Calculated properties

rigid-ion Morse (force field) predicts that Mg4ZnO5 in I4/mmm (+1.2% biaxial strain in the (001) plane) has an energy relative to the unstrained cell of 2.631 meV/atom and a mean in-plane stress, positive in tension of 3.606 GPa.